r²SCAN+rVV10 predicts that the band of the C-C stretch of CH3 bonded to C (the highest in wavenumber of 3 such; 2 modes per cell) at the reacting site after the step Cu(acac)2 → Cu(acac)* + acac* on bare Ru(0001) (1.0 nm² cell) (remark: not checked against measurements; the product may have lower forms) has an IR intensity per cell from the dynamic dipole normal to the surface of 20 km/mol.
PBEsol on rescaled r²SCAN geometries predicts that a free-standing (01$\bar{1}$2) nanofilm (thickness 1.06 nm) of Al$_3$Pt$_2$ (P$\bar{3}$m1) (15 atomic layers, 300 K, current along [2-1-10]) (remark: not checked against measurements) has a ballistic conductance per unit width at E − E$_F$ = -0.2 eV of 7.68 G₀/nm, a ballistic conductance per unit width at E − E$_F$ = -0.1 eV of 7.20 G₀/nm, a ballistic conductance per unit width at E − E$_F$ = +0.1 eV of 6.34 G₀/nm and a ballistic conductance per unit width at E − E$_F$ = +0.2 eV of 5.41 G₀/nm.
r2SCAN meta-GGA gives an O atom (bonded to 2 In and 2 Zn; to 3 In and 1 Zn without the defect; 3.90 Å from the defect) at interstitial H (charge +1; as a hydroxyl; nearest metals Zn at 2.2 Å, Zn at 2.4 Å, Zn at 2.4 Å, Zn at 2.5 Å and Zn at 3.2 Å) in amorphous In-Ga-Zn oxide (In:Ga:Zn = 2:1:3) (remark: not checked against measurements; a learned potential made the glass; includes a lasting rearrangement of the glass; without the cell's charged background, about 0.2 eV higher per unit of positive charge; with the core hole its sign may differ) an O 1s binding energy shift without final-state effects, relative to the O average in the defect-free film of 0.20 eV and an initial-state contribution to the O 1s binding energy shift, referenced to the same atom with no defect present of 0.41 eV.
LDA + Landauer transport predicts that Mn substituting for Cu at the Σ5 (310)[001] symmetric tilt grain boundary in θ-CuAl2 (2.2 solute atoms per nm²) (remark: the same calculation in r2SCAN missed its lab check on pure metals' clean boundaries; may include another fault beside the boundary; the solute hardly binds there; the solute's site lies off the boundary plane; the functionals differ widely on the added resistance; what a magnetic solute adds depends strongly on the functional; the functionals differ on the solute's moment; may not be converged) has a ΔRA relative to the clean boundary of 0.394 fΩ m², a Sharvin-corrected specific resistance of 0.825 fΩ m², a ⟨R⟩, average electron reflection probability of 44.4 % and a G/A (Landauer) of 0.5375 ×10¹⁵ S/m².
DD-RSH-CAM predicts that a vanadium atom occupying a silicon lattice site in HfSiO$_4$ (I4$_1$/amd) (remark: less sure for a partly filled d or f shell; a charge may not be stable; the carriers may be the host's own; this method missed its lab check) has a (2-/3-) charge transition level above the VBM of 8.64 eV and a (2-/3-) charge transition level below the CBM of 0.26 eV.
r²SCAN+rVV10 gives the ligand transfer F* + HI → I* + HF, which hands I to a top In atom (originally bonded to 6 F) on InF$_3$(01$\bar{1}$2) (1.17 nm² cell) (remark: this method missed its lab check on barriers) a barrier height measured from the adsorbed state of 0.21 eV, an E$_{TS}$ − E$_{separated}$ reactants of -0.24 eV and an E$_a$,rev (from the adsorbed products) of 0.91 eV.
HSE06+D3(BJ)//r²SCAN+rVV10 predicts that Fe_4 on bare Si(100)-p(2×2) with tilted (buckled) dimers (lowest form found, unreacted with the surface) (remark: the same calculation in r2SCAN+rVV10 missed its lab check; an atom lies within the surface; may include a change of the surface itself; the lowest form lies wholly beneath the top layer; the intact adatom is only metastable; another search's cluster is lower in this method; rests on an intact structure that is metastable against reacting with the surface) has an E$_b$/n relative to isolated adatoms (positive = attractive) of 0.07 eV.
LAK on r²SCAN geometries gives a Ga atom (bonded to 5 O; 2.66 Å from the defect) at interstitial H (charge -1; as a hydroxyl; nearest metals Ga at 2.3 Å, Ga at 2.5 Å, Ga at 2.7 Å, Ga at 2.8 Å and Ga at 3.0 Å) in amorphous Ga2O3 (remark: such values missed their lab check; a learned potential made the glass; metals trap two of the electrons; includes a lasting rearrangement of the glass; the sign means little, as η is near 1) a ⁷¹Ga quadrupole coupling C_Q (eQV_zz/h) of 9.7 MHz.
HSE06-D3(BJ)//r²SCAN+rVV10 gives the reaction Ta-O-H* + ZnEt2 → Ta-O-ZnEt* + C2H6 (next cycle's ligand exchange; following O-H* + TaCl5 → O-TaCl4* + HCl and then O-TaCl4* + H2O → O-TaCl3(OH)* + HCl and then O-TaCl3(OH)* + H2O → O-TaCl2(OH)2* + HCl and then O-TaCl2(OH)2* + H2O → O-TaCl(OH)3* + HCl and then O-TaCl(OH)3* + H2O → O-Ta(OH)4* + HCl; the grafted Ta is bonded to one O and one OH of the surface) on α-cristobalite SiO$_2$(101) with a single-silanol density of 4.9 nm⁻² (1.63 nm² cell) (remark: r2SCAN+rVV10 missed its lab check on barriers) an intrinsic activation energy (adsorbed state to transition state) of 0.29 eV, a barrier height measured from the separated reactants of -0.47 eV, a reverse energy barrier starting from an intermediate of 1.33 eV and an overall energy barrier including desorption (largest rise from any state to a subsequent one) of 0.29 eV.
ωB97M-V//r²SCAN+rVV10 predicts that the reaction Hf(hfac)4* → Hf vacancy + Hf(hfac)4(g) at a top Hf atom (originally bonded to 6 F) on HfF$_4$($\bar{1}$11) (1.78 nm² cell) (remark: not checked against measurements; a state may be metastable) has an energy change on desorption of the etch product of 1.50 eV.
r²SCAN-D4/SMD//B3LYP-D4 gives the oxidation of the Cd–Te bond in the CdTe cluster model Cd(OH)(H$_2$O)$_2$-TeH by Br$_2$ in aqueous solution (3 further explicit waters, etchant at 1 mol/L, multistep oxidation) (remark: this method missed its lab check; a structure keeps a stray imaginary mode; includes the metal's uptake of water; the metal may hold too few waters) a G(reactant complex) − G(separated reactants) at 25 °C of -5.6 kJ mol⁻¹, a free energy of the first intermediate with respect to the isolated reactants, bond intact and no new non-aqua group on the metal, 25 °C of -110.5 kJ mol⁻¹, a second-intermediate Gibbs free energy relative to the reactant asymptote, with the bond whole and no new group other than water on the metal after the oxidant has split, 25 °C of -129.0 kJ mol⁻¹, a Gibbs energy of the third intermediate relative to the separated reactants (with the bond whole and no new group other than water on the metal after the oxidant has split, 25 °C) of -179.5 kJ/mol and a ΔG$_{PC}$ relative to isolated reactants (T = 25 °C) of -198.8 kJ mol⁻¹.
HSE06 hybrid DFT gives a Mg$_\text{i}$ center in orthorhombic Sb$_2$S$_3$ (with the pure elements as reservoirs) (remark: a lower state may be missing; not checked against measurements) a defect formation energy with E$_F$ halfway between the VBM and CBM of -1.64 eV, a lowest-formation-energy charge state at midgap of 2 e, a formation energy at the VBM for charge state +2 of -3.48 eV and a formation energy at the VBM for charge state 0 of -0.82 eV.